Formula & Symmetry & Theory & ΔE_f [eV/atom] \\
\hline
monoclinic GeSiO₄ & P2₁/c & GGA-PBEsol & -2.23 \\